ωB97M-V//ωB97X-D3(BJ) run on the gas-phase dissociation Zr(MeCp)Me(OMe)⁻ → Zr(MeCp)(OMe) + CH3⁻ (remark: not checked against measurements) finished: dissociation energy D_0 = 3.20 eV
HSE06 run on monoclinic ZrO2 in #14, zirconium-site chromium, ground-state configuration in each charge state (remark: the supercell may bias an open shell's anisotropy; not checked against measurements) finished: ΔE^f (q = 0, hydrostatic, ΔV/V_0 = -1.5%) = -80 meV, ΔE^f (q = 0, hydrostatic, ΔV/V_0 = +1.5%) = 83 meV, strain-induced shift in formation energy under -2% in-plane biaxial strain on (001), charge state q = 0 = -419 meV, strain-induced shift in formation energy under +2% in-plane biaxial strain on (001), charge state q = 0 = 301 meV, formation energy change ΔE_form of the defect in charge state 0 (uniaxial stress ∥ [100], -1% strain) = -31 meV, formation energy change ΔE_form of the defect in charge state 0 (uniaxial stress ∥ [100], +1% strain) = 35 meV
DD-PBE0 run on interstitial hydrogen in amorphous indium gallium zinc oxide (In:Ga:Zn = 2:1:1), realization no. 7 of the 171-atom cell, electron chemical potential at the CBM, atomic reference ½H2 (remark: a learned potential made the glass; the activation energy is too high, to judge by measurements) finished: sum of the lowest formation energy and the long-range migration barrier, charge +1 = 0.44 eV
rev-vdW-DF2 run on an adlayer of Al(CH3) on Ir(211), 1.09 nm² cell finished: Φ at 0.9 adsorbates per nm² = 5.41 eV, layer-averaged Bader charge of the adsorbates at a surface density of 0.9 nm⁻² = 1.38 e, Φ at 2.7 adsorbates per nm² = 5.24 eV, layer-averaged Bader charge of the adsorbates at a surface density of 2.7 nm⁻² = 1.38 e, Φ at 3.7 adsorbates per nm² = 5.18 eV, layer-averaged Bader charge of the adsorbates at a surface density of 3.7 nm⁻² = 1.37 e
RPBE ΔSCF on r2SCAN+rVV10 geometries run on pristine Ru(0001), C atom (in C2H3O; bonded to 3 H and C) of reacted MeCHO (split into C2H3O (on Ru) and H (on Ru)), areal coverage of 0.99 per square nanometer (remark: other products may be lower) finished: binding energy of the C 1s photoemission line (zero at the Fermi level, calibrated using one measured line) = 284.45 eV
B3LYP-D4/C-PCM run on third transition state in the aqueous cleavage of the Si-O bond of SiF3-OB(OH)2 (a cluster model of borosilicate glass) by H3PO4, 3 further explicit waters, etchant at 1 mol/L, associative path; at this point: H transfer finished: length of the Si–O bond to the leaving group = 1.827 angstrom, imaginary frequency magnitude = 652 1/cm
PBEsol ΔSCF on r2SCAN+rVV10 geometries run on clean amorphous InGaZnO4, C atom (bonded to 2 H and C, and to Ga of the surface) of intact adsorbed C2H4, areal coverage of 0.86 per square nanometer (remark: its lab check passed, but had no case like this; one small patch, and a learned potential made the glass; a bond of the surface opens) finished: E_B(C 1s) (adsorbate-free surface E_vac = 0, calibrated to one experimental line) = 289.59 eV
DD-PBE0 on r2SCAN+rVV10 geometries run on rutile TiO2 with 2 N for O and 1 O vacancy in 16 formula units, lowest arrangement found, stress-free, space group Cm (remark: not checked against measurements) finished: theoretical E_gap = 2.92 eV
transition-state theory on r2SCAN+rVV10 run on a-SiO2 with a surface OH coverage of 4.1 per nm², reaction W(CO)6 → W(CO)5* + CO, supercell area 1.45 nm², p_gas = 10 Pa (remark: this method missed its lab check on sticking probabilities; one patch of a glass that a learned potential made; the slab has a lower form) finished: Arrhenius activation energy at 250 °C, relative to the adsorbed state = 1.33 eV, log10 of the prefactor of the reaction from the adsorbed state in s⁻¹ at 250 °C = 13.2, base-10 logarithm of the unimolecular rate constant from the adsorbed state in s⁻¹ at 250 °C = 0.4, log10 k_r (reverse reaction, k_r in s⁻¹) at 250 °C = 8.8, lg of the reactive collision probability at the surface at 250 °C = -11.0
harmonic transition-state theory on rev-vdW-DF2 run on the reaction TaCp(CO)* → Ta(Cp)* + CO* on Si-terminated TaSi2(10-12) (remark: this method missed its lab check on barriers) finished: log10 of the site-normalized backward rate constant in s⁻¹ at unit coverages, 300 °C = 6.8
r²SCAN run on alpha-Al2O3 in R-3c, Zr on Al's site next to interstitial H, charge 0 (remark: such values missed their lab check, which had only other elements) finished: defect-induced change in the 2p binding energy of one aluminum atom 2.7 Å from the center of the defect (initial-state model, relative to the perfect crystal) = 0.25 eV, defect-induced change in the 2p binding energy of one aluminum atom 2.9 Å from the center of the defect (initial-state model, relative to the perfect crystal) = 0.07 eV, initial-state Al 2p core-level binding-energy shift relative to the perfect crystal, averaged over 3 atoms 3.0 Å from the defect center = 0.08 eV, defect-induced change in the 2p binding energy of one aluminum atom 3.7 Å from the center of the defect (initial-state model, relative to the perfect crystal) = 0.14 eV
r2SCAN+rVV10 run on otherwise H-passivated (110) surface of Si, band of the twist of SiH2 bonded to Ge and Si (mixed with the rock of SiH3 bonded to Si; one mode per cell) at the reacting site after the step Si2H6(g) → Si2H5* + H* (at two bonded surface atoms (bare Ge and bare Ge)), lateral cell size 1.3 nm² (remark: the product may have lower forms) finished: harmonic frequency = 702 1/cm, harmonic wavenumber ν̃ of the deuterated analogue (D instead of H) = 509 1/cm
ωB97M-V//ωB97X-D3(BJ) run on gas-phase dissociation Li(dmae)⁺ → Li + dmae⁺ (rearranged), dmae: 2-dimethylaminoethoxo (remark: not checked against measurements) finished: dissociation energy D_0 = 1.83 eV
rev-vdW-DF2//r2SCAN+rVV10 run on Pd(110) + 9.3 Cl/nm² (adsorbed on the bare surface), reaction HCl(g) → Cl(surface) + 1/2 H2(g), lateral cell area of 0.86 nm² (remark: r2SCAN+rVV10 missed its lab check; a rebuilt layer, which a real surface needn't reach; its electronic state is in doubt; r2SCAN+rVV10's magnetism here may be an artefact) finished: average ΔE of reaction over the coverage range from zero to the present coverage = -0.67 eV
LDA run on w-AlN:Sc with Sc at 25% of cation sites, (0001) film, -1% biaxial strain, one Al36Sc12N48 SQS (remark: the same calculation in r2SCAN+rVV10 missed its lab check) finished: high-frequency dielectric constant perpendicular to the c axis = 5.13, high-frequency dielectric constant parallel to the c axis = 5.38
B3LYP-D4/C-PCM run on first transition state in the aqueous cleavage of the Si-H bond of Si(OSiH3)3-H (a cluster model of silicon's native oxide) by HF with HCl, 3 further explicit waters, etchant at 1 mol/L, its parts already together, associative path; at this point: Si-F forms and 3 H transfers finished: length of the Si–H bond to the leaving group = 1.459 angstrom, imaginary frequency magnitude = 216 1/cm, Si···F distance for the bond being formed = 2.187 angstrom, angle between the forming bond and the leaving-group bond = 78 degrees
RPBE on r2SCAN+rVV10 geometries run on a shorted capacitor of wurtzite AlN (0001) between O-ended IrO2(100) electrodes, 8 cation planes thick, rutile IrO2 strained to fit the film, single domain (remark: the same calculation in r2SCAN+rVV10 missed its lab check; an electrode reconstructed; an interface reacted; includes any change in the interface's bonding) finished: electron barrier change ΔΦ_n upon polarization switching (away from the electrode minus toward it) = 0.25 eV
r²SCAN run on O interstitial near the amorphous Al2O3/amorphous InGaZnO4 interface, amorphous InGaZnO4 layer, 1.5 Å away from interface 1, bonded to 1 oxygen when the charge is +2, and to 1 aluminum and 1 gallium when it is -2, Fermi level at the top of the valence band of amorphous InGaZnO4, with respect to O2 molecules (remark: one site in one model; includes a wider rearrangement of the stack; the defect moves or rebonds away from this site; not converged with the cell's size; its depth differs with its charge; not checked against measurements) finished: E^f (q = -2) = 1.63 eV
harmonic transition-state theory on optB88-vdW//rev-vdW-DF2 run on the reaction Al(N(CH3)2)(acac)* → Al(N(CH3)2)* + acac* on Al-terminated RuAl(100), acac: acetylacetonate (remark: the same calculation in rev-vdW-DF2 missed its lab check on barriers) finished: log10(k_f/s⁻¹) at 200 °C = -3.5, log10(k_f/s⁻¹) at 300 °C = -0.5, log10(k_f/s⁻¹) at 400 °C = 1.6, log10 of the site-normalized backward rate constant in s⁻¹ at unit coverages, 300 °C = 10.9
r2SCAN+rVV10 run on unsupported w-ZnO(10-10) film (P6_3mc, 6 cation layers), 2×1 surface unit cell, area 34 Å², HF adsorbed on both sides, 2 on each (remark: not checked against measurements) finished: cation layer 1–2 spacing change vs. bulk (layer 1 at surface, avg. of both sides) = 1.6 %, cation layer 2–3 spacing change vs. bulk (layer 1 at surface, avg. of both sides) = 0.3 %, cation layer 3–4 spacing change vs. bulk (layer 1 at surface, avg. of both sides) = 0.2 %
LC-ωPBE-D3(BJ)/SMD//B3LYP-D4 run on aqueous cleavage of the Si-N bond of SiCl(OH)2-NHSiH3 (a cluster model of nitride with leftover Cl) by H3PO4, explicit solvation by 3 further H2O, 1 mol dm⁻³ etchant, by an associative mechanism (remark: this method missed its lab check) finished: free energy of the pre-reaction complex with respect to the isolated reactants at 25 °C = 18.8 kJ mol⁻¹, Gibbs free energy of the first transition state (Si-O bond formation) relative to the separated reactants at 25 °C = 41.5 kJ mol⁻¹, Gibbs free energy of the first intermediate (adduct) relative to the separated reactants at 25 °C = 15.4 kJ mol⁻¹, TS2 free energy vs. free reactants (2 H transfers, 25 °C) = 21.7 kJ mol⁻¹, second-intermediate free energy referenced to the free reactants (adduct, 25 °C) = 2.0 kJ mol⁻¹, ΔG(separated reactants → Si-N cleavage TS3) at 25 °C = 24.6 kJ mol⁻¹
LAK + defect scattering theory run on Pd2Al3 in P-3m1, #164, off-center substitutional Cl at the Al site, Al site, Wyckoff position 2d (remark: not checked against measurements) finished: orientationally averaged specific residual resistivity (dilute limit) = 28.8 μΩ cm per at.%
HSE06 on r2SCAN+rVV10 geometries run on antipolar orthorhombic (Pbca) ZrO2 with Ce on 12.5% of the cation sites, with the dopants filling adjacent cation planes in turn, normal to the polar phase's c axis, unstrained Zr28Ce4O64 supercell (remark: not checked against measurements) finished: ΔE relative to the polar Pca2_1 phase = -2.3 meV per formula unit
r²SCAN run on a Si dangling bond (backed by three C) with added F near the interface of SiO2 on the polar faces of 4H-SiC, 0.8 Å into the 4H-SiC from interface 1, the Si face, (0001), of 4H-SiC against SiO2 (remark: one site in one model; the site was built around H, so may be tight; a lower structure may be missing; not checked against measurements) finished: energy gain on capture of a free F atom (positive if bound) without change of the charge state 0 = 6.07 eV, energy gained on binding a free F atom with the Fermi level at the top of the 4H-SiC valence band = 4.80 eV, energy cost of removing the bound F as a free atom with E_F at mid-gap of 4H-SiC = 6.07 eV, energy gain on capture of a neutral F atom from vacuum (Fermi level at the 4H-SiC conduction-band minimum, positive if exothermic) = 6.07 eV
scalar-relativistic Hartree-Fock run on single gas-phase pair of neutral Co and Ni atoms, lowest-energy electronic solution found, vs. two non-interacting atoms (remark: not checked against measurements) finished: interaction energy at a separation of 0.6 Å = 605.8 eV, interaction energy at a separation of 0.7 Å = 338.7 eV, interaction energy at a separation of 0.8 Å = 201.7 eV, interaction energy at a separation of 0.9 Å = 125.5 eV, interaction energy at a separation of 1 Å = 78.73 eV, interaction energy at a separation of 1.1 Å = 49.99 eV
ωB97X-D3(BJ) run on gas-phase insertion Pt(MeCp)(CH3)3 + SiH2 → Pt(SiH2CH3)(MeCp)(CH3)2 finished: Hirshfeld charge at the Pt center of the product = 0.39 e, Hirshfeld charge at the Si center of the product = 0.20 e
r²SCAN run on Ga2O3 in the amorphous state, Ga atom (neighbours O at 1.82, 1.84, 1.86 and 1.91 Å; nearest metal Ga at 2.97 Å; 2.85 Å from the defect) at an O vacancy (charge +2; the missing O was bonded to 3 Ga; nearest metals Ga at 2.6 Å, Ga at 2.8 Å, Ga at 2.8 Å, Ga at 3.0 Å and Ga at 3.2 Å) (remark: such values missed their lab check; a learned potential made the glass; the sign means little, as η is near 1) finished: NQCC C_Q for Ga-71 = -19.3 MHz, electric-field-gradient (EFG) asymmetry η = 0.95
r2SCAN+rVV10 run on EtCOOH adsorbed on fluorinated monoclinic HfO2(-111), with 18.3 F per nm², not dissociated, surface concentration 0.76E14 cm-2 (remark: not checked against measurements; the surface is metastable, as it has a lower form; a bond of the surface opens) finished: adsorbate binding energy E_b (more negative = stronger binding) = -1.56 eV
PBEsol (partly with r2SCAN force constants) + T-matrix and Boltzmann transport run on GaN, gallium-site boron, neutral defects, 1 × 10²⁰ cm⁻³, 300 K, RTA (remark: the same calculation in r2SCAN missed its lab check; from a small supercell, whose images affect the defect strongly) finished: frequency at which the cumulative κ_L reaches 50% of its total = 2.4 THz, phonon mean free path Λ corresponding to a normalized cumulative thermal conductivity of 50% = 670 nm
r²SCAN run on an extra Si atom in amorphous Ti37Al27C36, relaxed from the largest voids, mean over sites (remark: this method missed its lab check; a learned potential made the glass; single hops understate the barrier to diffusion) finished: single-hop diffusion barrier, easiest hop = 1.29 eV, dissolution energy at the saddle point of the lowest-barrier hop, relative to bulk Si = 1.48 eV
HSE06 run on hydrogen interstitial near the interface between monoclinic HfO2(001) and amorphous SiO2, 0.6 Å into the monoclinic HfO2 from interface 2, bonded to 1 O at charge +2, bonded to 1 Hf + 1 Si at charge -1 (remark: one site in one model; a metastable level; a lower state of another sort isn't counted; the H stays a proton, with its electrons on the stack's own atoms; its depth differs with its charge; this method missed its lab check) finished: (0/-1) charge transition level above the VBM of amorphous SiO2 = 3.86 eV, thermodynamic transition level (0/-1), energy below the conduction band minimum of amorphous SiO2 = 3.61 eV
HSE06 run on monoclinic (P21/c) Hf0.5Zr0.5O2 with In on 12.5% of the cation sites and Nb on 12.5% of the cation sites, stress-free, one quasi-random Hf12Zr12In4Nb4O64 cell finished: ⟨ε^S⟩, static relative permittivity = 19.8, smallest eigenvalue of the static ε_r tensor at zero strain change = 16.0, intermediate principal value of the clamped static dielectric tensor = 20.8, highest principal static k value at fixed strain = 22.5